Relaxed structures from a DFT study of C on Al's site at the threading edge (a-type) dislocation in AlN (P63mc)

They can include metastable forms and reference structures, such as a clean host or a free molecule. Learned potentials proposed many of the starting structures, and made any amorphous part.

The defect in the dipole's cell (Al339CN340, charge -1), relaxed in r2SCAN:
680
Lattice="26.4386 0 -0.0002 1.6211 26.9622 -0.0001 0 0 9.9566" pbc="T T T"
Al 22.196 16.237 0.011
Al 18.041 19.34 0.003
Al 16.872 22.12 0
Al 18.749 24.665 0.013
Al 19.896 22.031 0.063
N 20.816 19.046 1.745
N 8.979 9.057 1.825
N 25.076 16.458 1.845
N 19.884 21.992 1.83
N 22.179 0.128 1.901
N 18.914 0.174 1.905
N 25.481 0.245 1.896
N 2.376 0.438 1.895
N 15.581 0.376 1.906
N 5.692 0.61 1.899
N 12.265 0.57 1.904
N 8.977 0.674 1.903
N 20.566 2.813 1.899
N 23.794 2.825 1.897
N 0.628 2.937 1.897
N 17.323 2.895 1.903
N 3.949 3.114 1.899
N 14.017 3.078 1.905
N 7.311 3.316 1.903
N 10.662 3.299 1.906
N 19.008 5.518 1.897
N 22.181 5.483 1.895
N 25.364 5.527 1.896
N 15.805 5.634 1.904
N 2.151 5.653 1.9
N 5.451 5.87 1.908
N 12.519 5.85 1.911
N 8.971 6.25 1.936
N 20.658 8.198 1.887
N 23.716 8.197 1.887
N 17.617 8.287 1.889
N 26.766 8.287 1.886
N 3.328 8.468 1.883
N 14.626 8.459 1.886
N 11.751 8.738 1.862
N 6.204 8.754 1.859
N 22.19 10.906 1.878
N 19.214 10.972 1.88
N 25.17 10.96 1.879
N 1.678 11.131 1.879
N 16.269 11.135 1.882
N 4.584 11.371 1.874
N 13.367 11.366 1.877
N 7.481 11.615 1.861
N 10.476 11.612 1.862
N 23.666 13.637 1.87
N 20.725 13.653 1.869
N 17.797 13.811 1.876
N 26.584 13.798 1.872
N 3.057 14.023 1.876
N 14.89 14.03 1.879
N 5.984 14.23 1.873
N 11.968 14.232 1.875
N 8.977 14.302 1.873
N 22.219 16.345 1.873
N 19.295 16.463 1.869
N 1.538 16.681 1.874
N 16.404 16.702 1.877
N 4.476 16.874 1.877
N 13.468 16.885 1.88
N 7.469 16.976 1.878
N 10.48 16.979 1.879
N 23.605 19.268 1.864
N 26.398 19.323 1.859
N 17.987 19.362 1.876
N 2.902 19.514 1.875
N 15.037 19.536 1.881
N 5.92 19.631 1.88
N 12.023 19.644 1.884
N 8.973 19.676 1.883
N 24.231 21.65 1.878
N 16.829 22.12 1.89
N 27.503 22.073 1.86
N 4.231 22.229 1.882
N 7.392 22.32 1.888
N 10.543 22.335 1.891
N 13.689 22.268 1.892
N 22.167 24.357 1.909
N 25.527 24.481 1.892
N 2.446 24.738 1.891
N 18.738 24.657 1.918
N 15.442 24.83 1.901
N 5.725 24.898 1.893
N 8.967 24.98 1.896
N 12.193 24.957 1.898
Al 22.176 1.943 2.476
Al 18.933 1.983 2.479
Al 25.447 2.048 2.475
Al 2.323 2.227 2.477
Al 15.635 2.164 2.483
Al 5.66 2.41 2.478
Al 12.31 2.369 2.482
Al 8.985 2.485 2.48
Al 20.585 4.613 2.48
Al 23.778 4.626 2.479
Al 0.563 4.731 2.48
Al 17.383 4.694 2.482
Al 3.841 4.899 2.483
Al 14.125 4.866 2.487
Al 7.211 5.106 2.501
Al 10.779 5.084 2.509
Al 19.107 7.317 2.484
Al 22.185 7.281 2.482
Al 25.269 7.324 2.483
Al 1.897 7.444 2.485
Al 16.055 7.429 2.487
Al 4.897 7.633 2.487
Al 13.061 7.617 2.49
Al 7.72 7.934 2.495
Al 10.231 7.923 2.496
Al 20.682 9.993 2.482
Al 23.693 9.99 2.481
Al 17.691 10.087 2.483
Al 26.693 10.083 2.482
Al 3.211 10.265 2.481
Al 14.742 10.261 2.483
Al 6.114 10.525 2.478
Al 11.841 10.515 2.479
Al 8.979 10.755 2.477
Al 22.187 12.692 2.478
Al 25.164 12.747 2.478
Al 19.218 12.766 2.478
Al 1.665 12.926 2.477
Al 16.284 12.936 2.48
Al 4.581 13.157 2.478
Al 13.373 13.158 2.48
Al 7.498 13.365 2.482
Al 10.46 13.363 2.482
Al 20.713 15.442 2.47
Al 23.668 15.412 2.477
Al 17.795 15.608 2.48
Al 26.588 15.584 2.469
Al 3.062 15.812 2.477
Al 14.891 15.829 2.479
Al 5.999 16.003 2.48
Al 11.956 16.008 2.482
Al 8.978 16.071 2.482
Al 22.138 18.147 2.475
Al 25.067 18.202 2.467
Al 19.376 18.28 2.468
Al 1.49 18.468 2.473
Al 16.475 18.504 2.479
Al 4.443 18.658 2.477
Al 13.51 18.673 2.481
Al 7.46 18.757 2.479
Al 10.495 18.761 2.48
Al 18.393 21.131 2.476
Al 26.079 21.061 2.482
Al 2.703 21.291 2.464
Al 15.233 21.319 2.478
Al 5.838 21.414 2.472
Al 12.104 21.43 2.477
Al 8.974 21.461 2.476
Al 20.353 23.606 2.493
Al 23.876 23.564 2.466
Al 27.282 23.839 2.463
Al 17.049 23.893 2.474
Al 4.127 24.01 2.469
Al 7.366 24.108 2.474
Al 10.577 24.124 2.476
Al 13.792 24.054 2.476
Al 22.155 26.208 2.472
Al 25.469 26.309 2.464
Al 18.823 26.42 2.49
Al 2.374 26.522 2.471
Al 15.509 26.617 2.48
Al 5.689 26.689 2.473
Al 8.969 26.777 2.476
Al 12.225 26.754 2.478
C 23.674 20.51 2.562
N 23.477 20.565 3.854
N 7.689 7.844 4.347
N 10.262 7.833 4.348
N 8.978 10.725 4.334
N 20.694 15.382 4.345
N 23.681 15.377 4.35
N 22.14 18.025 4.321
N 25.078 18.15 4.324
N 18.929 2.007 4.392
N 22.179 1.968 4.388
N 25.455 2.083 4.384
N 15.634 2.187 4.395
N 2.326 2.259 4.386
N 5.663 2.438 4.393
N 12.302 2.399 4.397
N 8.983 2.51 4.395
N 20.587 4.625 4.385
N 23.779 4.641 4.383
N 17.386 4.708 4.388
N 0.561 4.751 4.384
N 3.836 4.922 4.388
N 14.128 4.885 4.394
N 7.221 5.136 4.397
N 10.754 5.121 4.4
N 19.112 7.312 4.377
N 22.186 7.279 4.376
N 25.266 7.323 4.375
N 1.884 7.438 4.373
N 16.068 7.418 4.376
N 4.866 7.609 4.366
N 13.092 7.59 4.37
N 20.68 9.977 4.37
N 23.697 9.977 4.369
N 17.685 10.066 4.371
N 26.7 10.067 4.369
N 3.218 10.244 4.368
N 14.736 10.238 4.372
N 6.118 10.497 4.358
N 11.836 10.485 4.361
N 19.203 12.733 4.364
N 22.188 12.667 4.362
N 25.178 12.725 4.362
N 1.685 12.899 4.366
N 16.269 12.911 4.37
N 4.596 13.135 4.365
N 13.358 13.133 4.368
N 7.505 13.344 4.356
N 10.451 13.341 4.357
N 26.613 15.548 4.356
N 17.785 15.583 4.368
N 3.076 15.793 4.366
N 14.877 15.804 4.37
N 6.008 15.988 4.365
N 11.946 15.99 4.367
N 8.977 16.058 4.365
N 19.362 18.238 4.363
N 1.486 18.457 4.362
N 16.463 18.48 4.369
N 4.444 18.649 4.369
N 13.502 18.66 4.374
N 7.459 18.751 4.372
N 10.49 18.754 4.373
N 18.328 21.135 4.382
N 26.055 21.103 4.385
N 2.7 21.298 4.376
N 15.221 21.323 4.387
N 5.836 21.42 4.378
N 12.099 21.434 4.382
N 8.971 21.467 4.38
N 20.405 23.649 4.407
N 23.927 23.633 4.368
N 17.041 23.927 4.393
N 27.286 23.873 4.38
N 4.127 24.032 4.382
N 7.365 24.125 4.384
N 10.573 24.14 4.386
N 13.786 24.074 4.389
N 22.159 26.243 4.393
N 18.83 26.436 4.402
N 25.486 26.363 4.38
N 2.379 26.559 4.383
N 15.502 26.649 4.394
N 5.692 26.717 4.387
N 8.968 26.801 4.389
N 12.22 26.778 4.391
Al 5.438 5.879 4.943
Al 12.535 5.855 4.947
Al 8.977 6.304 4.866
Al 8.979 8.999 4.947
Al 22.175 16.29 4.938
Al 23.545 18.977 4.902
Al 24.317 21.866 4.916
Al 18.903 0.189 4.966
Al 22.174 0.154 4.959
Al 25.488 0.288 4.96
Al 15.589 0.379 4.97
Al 2.379 0.47 4.964
Al 5.696 0.632 4.964
Al 12.269 0.587 4.967
Al 8.981 0.691 4.965
Al 20.562 2.826 4.965
Al 23.793 2.845 4.963
Al 17.321 2.91 4.966
Al 0.629 2.965 4.962
Al 3.949 3.141 4.962
Al 14.021 3.094 4.966
Al 7.313 3.34 4.957
Al 10.665 3.322 4.959
Al 19.011 5.524 4.966
Al 22.18 5.491 4.965
Al 25.359 5.538 4.963
Al 15.815 5.641 4.962
Al 2.141 5.666 4.959
Al 20.657 8.194 4.968
Al 23.714 8.194 4.968
Al 17.62 8.279 4.969
Al 26.763 8.281 4.967
Al 14.635 8.444 4.971
Al 3.322 8.454 4.968
Al 6.209 8.719 4.96
Al 11.749 8.703 4.962
Al 22.187 10.895 4.969
Al 25.174 10.947 4.968
Al 19.206 10.957 4.969
Al 1.688 11.111 4.968
Al 16.263 11.121 4.97
Al 4.596 11.349 4.967
Al 13.359 11.346 4.968
Al 7.494 11.587 4.966
Al 10.466 11.584 4.966
Al 20.709 13.63 4.965
Al 23.665 13.616 4.965
Al 17.791 13.803 4.968
Al 26.6 13.77 4.966
Al 3.072 14.002 4.966
Al 14.881 14.014 4.968
Al 5.999 14.211 4.968
Al 11.959 14.213 4.969
Al 8.98 14.287 4.968
Al 25.09 16.402 4.97
Al 19.311 16.479 4.96
Al 1.545 16.661 4.963
Al 16.408 16.692 4.968
Al 4.486 16.859 4.969
Al 13.469 16.871 4.971
Al 7.475 16.966 4.97
Al 10.483 16.969 4.971
Al 20.844 19.241 5.007
Al 26.373 19.307 4.968
Al 18.025 19.357 4.954
Al 2.894 19.504 4.969
Al 15.058 19.529 4.973
Al 5.92 19.627 4.97
Al 12.032 19.64 4.973
Al 8.977 19.674 4.971
Al 20.12 21.762 5.028
Al 16.869 22.125 4.976
Al 27.511 22.093 4.985
Al 4.231 22.239 4.969
Al 7.394 22.328 4.969
Al 10.55 22.341 4.97
Al 13.704 22.273 4.973
Al 22.127 24.392 4.96
Al 18.775 24.602 4.97
Al 25.55 24.568 4.957
Al 2.448 24.771 4.963
Al 15.456 24.84 4.97
Al 5.728 24.919 4.966
Al 8.971 24.996 4.967
Al 12.2 24.97 4.968
N 23.546 19.041 6.748
N 11.751 8.738 6.841
N 6.204 8.754 6.837
N 8.979 9.057 6.803
N 7.482 11.616 6.84
N 10.476 11.613 6.84
N 20.717 13.629 6.846
N 23.67 13.611 6.843
N 22.2 16.233 6.801
N 25.079 16.435 6.849
N 19.33 16.491 6.844
N 26.367 19.328 6.844
N 18.027 19.371 6.84
N 24.107 21.796 6.794
N 22.181 0.14 6.878
N 18.913 0.18 6.884
N 25.485 0.256 6.875
N 2.375 0.438 6.875
N 15.582 0.371 6.883
N 5.692 0.608 6.878
N 12.265 0.569 6.883
N 8.978 0.673 6.881
N 20.565 2.815 6.877
N 23.795 2.828 6.875
N 0.63 2.939 6.876
N 17.322 2.896 6.881
N 3.949 3.114 6.878
N 14.017 3.077 6.883
N 7.311 3.315 6.882
N 10.662 3.298 6.884
N 19.007 5.518 6.876
N 22.181 5.483 6.873
N 25.365 5.527 6.874
N 15.804 5.634 6.882
N 2.152 5.653 6.878
N 5.451 5.87 6.886
N 12.519 5.85 6.89
N 8.971 6.25 6.915
N 20.657 8.195 6.865
N 23.717 8.194 6.864
N 17.616 8.286 6.867
N 26.768 8.284 6.864
N 3.329 8.468 6.861
N 14.626 8.46 6.864
N 22.189 10.897 6.855
N 19.211 10.965 6.857
N 25.172 10.953 6.856
N 1.68 11.129 6.858
N 16.271 11.139 6.861
N 4.584 11.372 6.853
N 13.368 11.368 6.855
N 17.805 13.821 6.857
N 26.588 13.792 6.853
N 3.057 14.024 6.855
N 14.893 14.034 6.857
N 5.984 14.231 6.852
N 11.969 14.233 6.853
N 8.978 14.302 6.851
N 1.535 16.685 6.851
N 16.416 16.71 6.856
N 4.476 16.876 6.855
N 13.474 16.886 6.858
N 7.469 16.977 6.857
N 10.483 16.98 6.858
N 20.954 19.16 6.928
N 2.888 19.513 6.854
N 15.055 19.537 6.862
N 5.915 19.63 6.86
N 12.029 19.644 6.863
N 8.973 19.676 6.862
N 20.047 21.939 6.907
N 16.864 22.122 6.878
N 27.444 22.062 6.879
N 4.213 22.223 6.868
N 7.387 22.318 6.869
N 10.545 22.334 6.871
N 13.699 22.267 6.873
N 22.159 24.393 6.885
N 25.534 24.522 6.874
N 18.748 24.639 6.88
N 2.44 24.735 6.87
N 15.447 24.827 6.881
N 5.722 24.895 6.872
N 8.966 24.979 6.875
N 12.194 24.956 6.877
Al 23.673 15.373 7.449
Al 17.813 15.627 7.45
Al 22.203 17.95 7.416
Al 25.012 18.22 7.434
Al 19.419 18.307 7.429
Al 1.461 18.478 7.45
Al 22.501 20.543 7.36
Al 18.443 21.141 7.419
Al 25.872 21.074 7.41
Al 2.662 21.286 7.448
Al 15.251 21.321 7.45
Al 20.361 23.642 7.435
Al 23.87 23.582 7.421
Al 27.264 23.841 7.445
Al 17.057 23.897 7.449
Al 4.12 24.007 7.449
Al 22.155 26.225 7.449
Al 25.472 26.326 7.45
Al 22.176 1.95 7.454
Al 18.93 1.987 7.457
Al 25.45 2.054 7.454
Al 2.323 2.227 7.455
Al 15.635 2.162 7.459
Al 5.66 2.409 7.457
Al 12.31 2.368 7.46
Al 8.985 2.484 7.458
Al 20.585 4.614 7.458
Al 23.778 4.628 7.457
Al 0.564 4.732 7.458
Al 17.382 4.694 7.461
Al 3.841 4.899 7.461
Al 14.125 4.865 7.465
Al 7.211 5.106 7.48
Al 10.779 5.083 7.487
Al 19.106 7.316 7.462
Al 22.185 7.28 7.46
Al 25.27 7.324 7.461
Al 1.899 7.444 7.464
Al 16.054 7.429 7.466
Al 4.898 7.633 7.466
Al 13.062 7.617 7.468
Al 7.721 7.934 7.473
Al 10.231 7.923 7.474
Al 20.68 9.989 7.459
Al 23.694 9.986 7.459
Al 17.689 10.085 7.461
Al 26.696 10.079 7.46
Al 3.213 10.265 7.459
Al 14.743 10.263 7.461
Al 6.115 10.526 7.456
Al 11.842 10.516 7.457
Al 8.979 10.755 7.455
Al 22.186 12.68 7.454
Al 25.17 12.736 7.456
Al 19.212 12.754 7.457
Al 1.668 12.924 7.457
Al 16.287 12.943 7.457
Al 4.581 13.158 7.456
Al 13.376 13.16 7.458
Al 7.498 13.365 7.46
Al 10.461 13.364 7.46
Al 20.702 15.401 7.451
Al 26.592 15.58 7.454
Al 3.059 15.817 7.454
Al 14.9 15.834 7.457
Al 5.998 16.005 7.459
Al 11.96 16.009 7.46
Al 8.979 16.072 7.46
Al 16.505 18.513 7.452
Al 4.433 18.66 7.454
Al 13.522 18.674 7.458
Al 7.457 18.758 7.457
Al 10.498 18.762 7.459
Al 5.828 21.413 7.452
Al 12.109 21.43 7.456
Al 8.973 21.461 7.455
Al 7.364 24.106 7.453
Al 10.577 24.123 7.455
Al 13.795 24.053 7.455
Al 18.824 26.415 7.451
Al 2.371 26.521 7.451
Al 15.51 26.616 7.457
Al 5.688 26.687 7.452
Al 8.968 26.776 7.454
Al 12.225 26.753 7.456
N 22.694 20.671 9.248
N 4.865 7.609 9.345
N 13.091 7.591 9.348
N 7.689 7.844 9.325
N 10.262 7.834 9.327
N 20.679 9.975 9.349
N 23.698 9.975 9.348
N 26.701 10.065 9.348
N 3.217 10.246 9.347
N 14.736 10.239 9.35
N 6.118 10.498 9.336
N 11.836 10.486 9.339
N 8.978 10.725 9.312
N 19.201 12.729 9.343
N 22.189 12.661 9.341
N 25.182 12.718 9.341
N 1.682 12.905 9.345
N 16.268 12.911 9.347
N 4.594 13.137 9.343
N 13.358 13.133 9.346
N 7.504 13.345 9.334
N 10.45 13.342 9.335
N 23.685 15.35 9.328
N 20.698 15.372 9.336
N 17.785 15.583 9.337
N 26.6 15.565 9.338
N 3.069 15.798 9.344
N 14.878 15.806 9.347
N 6.004 15.989 9.343
N 11.946 15.991 9.345
N 8.976 16.059 9.343
N 22.228 17.913 9.286
N 19.351 18.222 9.296
N 25.005 18.209 9.324
N 1.457 18.464 9.34
N 16.48 18.485 9.346
N 4.432 18.65 9.347
N 7.455 18.752 9.35
N 18.389 21.113 9.34
N 25.885 21.093 9.336
N 18.929 2.013 9.37
N 22.18 1.97 9.367
N 25.453 2.078 9.364
N 15.631 2.194 9.371
N 2.324 2.256 9.365
N 5.662 2.437 9.371
N 12.302 2.399 9.375
N 8.983 2.509 9.374
N 20.588 4.626 9.363
N 23.78 4.641 9.362
N 0.561 4.749 9.362
N 17.385 4.71 9.367
N 3.836 4.921 9.367
N 14.127 4.887 9.371
N 7.221 5.136 9.375
N 10.753 5.121 9.378
N 19.111 7.312 9.355
N 22.186 7.279 9.354
N 25.267 7.322 9.353
N 1.884 7.437 9.351
N 16.068 7.418 9.355
N 17.684 10.065 9.35
N 13.508 18.66 9.351
N 10.491 18.755 9.351
N 2.657 21.292 9.355
N 15.24 21.32 9.359
N 5.823 21.419 9.356
N 12.104 21.433 9.36
N 8.969 21.467 9.358
N 23.892 23.609 9.373
N 20.385 23.725 9.364
N 17.052 23.925 9.373
N 27.265 23.867 9.358
N 4.119 24.028 9.36
N 7.362 24.124 9.362
N 10.574 24.139 9.364
N 13.79 24.072 9.367
N 22.158 26.252 9.375
N 25.478 26.351 9.367
N 18.822 26.46 9.37
N 2.374 26.552 9.362
N 15.503 26.648 9.372
N 5.689 26.714 9.365
N 8.967 26.799 9.367
N 12.22 26.777 9.369
Al 8.977 6.304 9.844
Al 18.903 0.198 9.944
Al 22.174 0.156 9.94
Al 25.484 0.28 9.938
Al 15.583 0.393 9.949
Al 2.376 0.466 9.941
Al 5.694 0.631 9.942
Al 12.268 0.587 9.946
Al 8.981 0.69 9.943
Al 20.563 2.828 9.944
Al 23.793 2.845 9.942
Al 17.32 2.913 9.945
Al 0.628 2.962 9.941
Al 3.948 3.139 9.94
Al 14.019 3.098 9.944
Al 7.312 3.339 9.935
Al 10.664 3.322 9.937
Al 19.011 5.525 9.944
Al 22.18 5.491 9.944
Al 25.36 5.537 9.942
Al 15.815 5.641 9.941
Al 2.141 5.665 9.938
Al 5.438 5.879 9.921
Al 12.534 5.856 9.925
Al 20.657 8.193 9.947
Al 23.715 8.192 9.946
Al 17.62 8.278 9.948
Al 26.763 8.28 9.946
Al 14.634 8.445 9.949
Al 3.321 8.454 9.946
Al 6.208 8.719 9.938
Al 11.748 8.703 9.94
Al 8.979 8.999 9.925
Al 22.187 10.89 9.948
Al 25.176 10.944 9.948
Al 19.205 10.954 9.949
Al 1.686 11.114 9.946
Al 16.262 11.121 9.947
Al 4.596 11.35 9.945
Al 13.358 11.346 9.946
Al 7.493 11.587 9.944
Al 10.466 11.584 9.944
Al 20.709 13.619 9.948
Al 23.67 13.602 9.948
Al 17.789 13.801 9.945
Al 26.594 13.779 9.942
Al 3.07 14.004 9.944
Al 14.88 14.014 9.947
Al 5.998 14.211 9.946
Al 11.958 14.214 9.947
Al 8.979 14.287 9.946
Al 25.067 16.431 9.921
Al 19.305 16.458 9.947
Al 1.538 16.668 9.942
Al 16.409 16.691 9.945
Al 4.482 16.86 9.946
Al 13.469 16.871 9.949
Al 7.473 16.966 9.948
Al 10.482 16.97 9.949
Al 20.893 18.963 9.944
Al 23.473 19.097 9.878
Al 26.335 19.321 9.925
Al 2.876 19.502 9.944
Al 5.913 19.626 9.947
Al 8.975 19.673 9.949
Al 24.088 21.778 9.853
Al 27.431 22.074 9.91
Al 4.209 22.234 9.94
Al 7.388 22.327 9.945
Al 10.551 22.34 9.947
Al 13.711 22.27 9.949
Al 22.133 24.406 9.942
Al 25.526 24.539 9.929
Al 2.437 24.76 9.939
Al 5.723 24.916 9.943
Al 8.97 24.994 9.945
Al 12.201 24.968 9.947
Al 15.064 19.525 9.951
Al 12.034 19.639 9.95
Al 15.455 24.84 9.95
